First-principles data

## CaNiIn4 in Cmcm, no. 63
r²SCAN, from the optical spectrum results
plasma energy of the free electrons: 5.12 eV

## CdSiAsP in I212121, no. 24
Boltzmann equation in the hybrid HSE06 results
share of the lattice thermal conductivity that is tunnelling between modes at 300 K by the Boltzmann equation in HSE06: 0.71 %
ratio of the best direction's lattice thermal conductivity to the worst's at 300 K by the Boltzmann equation in HSE06: 1.08
lattice thermal conductivity in its worst direction at 300 K by the Boltzmann equation in HSE06: 9.07 W/(m K)
mean width of the phonons, as a share of their frequency, at 300 K by the Boltzmann equation in HSE06: 0.96 %
mean lattice thermal conductivity in HSE06 at 300 K: 9.5 W/(m K)

## AgAsS2 in Pnma, no. 62
HSE06+D3 results
magnetic moment: 0.0 μB per atom

## ordered In0.75Al0.25Bi in P-43m, no. 215
r²SCAN+rVV10, with independent particles results
film's extinction coefficient k at 193 nm: 1.92
film's refractive index n at 193 nm: 0.73

## Mg2Al2Se5 in P-3m1
TASK results
calculated band gap: 2.9 eV

## La3GaSe6 in Cmc21, no. 36
HSE06 results
calculated band gap: 2.5 eV

## Li2MgGeTe4 in I-4, no. 82
HSE06 results
remark: without LO-TO splitting
highest zone-center phonon: 326 cm⁻¹

## Sn4SiS6 in Cc
r²SCAN, static, by perturbation theory results
largest static d for like polarisations: 51.48 pm/V
powder-averaged static d: 27.51 pm/V

## ScHf3 in Cmcm, no. 63, spin-orbit: if heavy
the Boltzmann equation for a metal (r²SCAN, scaled by Ziman's formula, with PBEsol's spin-orbit correction) results
phonon-limited resistivity at 77 K by Ziman's formula in r2SCAN, with any correction for spin-orbit coupling: 7.37 μΩ cm

## Ba3CeSe7 in Imm2, no. 44
derived from AMSET without the carriers' screening of phonons (r²SCAN's bands fitted to HSE06's, with spin-orbit coupling), and from the phonons' Boltzmann equation (r²SCAN+rVV10) results
peak figure of merit with electrons at 300 K for the calculated lattice: 0.0171

## Y4AsSe3 in I4/mmm, no. 139
r2SCAN results
volume: 24 Å³ per atom

## Er2CTe in P63/mmc, no. 194, temperature: 300, mass of: C, mass: 36.0
Boltzmann equation in r²SCAN+rVV10, with C's mass set to 36 results
remark: without scattering by electrons; metallic, and in good metals electrons carry most of the heat; the lattice part leaves out scattering by electrons, so may be too high
lattice thermal conductivity along b at 300 K by the Boltzmann equation in r2SCAN, with one element's mass changed: 4.82 W/(m K)
lattice thermal conductivity along c at 300 K by the Boltzmann equation in r2SCAN, with one element's mass changed: 4.80 W/(m K)

## BaHg2Sn2 in C2/m
r2SCAN results
magnetic moment: 0.0 μB per atom

## NaSn2P2 in R-3m, no. 166
r²SCAN+rVV10 results
spin polarisation of the current, negative for the minority spin: 0.00 %
root-mean-square Fermi velocity: 4.78 10⁵ m/s
lowest plasma frequency of any direction: 1.71 eV
resistivity times mean free path: 36.6 10⁻¹⁶ Ω m²
resistivity times mean free path, along the best axis: 29.5 10⁻¹⁶ Ω m²
resistivity times mean free path, along the worst axis: 70.8 10⁻¹⁶ Ω m²

## Rb2V3O8 in P4bm, no. 100
r²SCAN+U results
density: 3.38 g/cm³
energy above competing phases: -25 meV/atom

## SrAu2Sb2 in P21/m, (111) surface
r²SCAN+rVV10 results
work function: 4.3 eV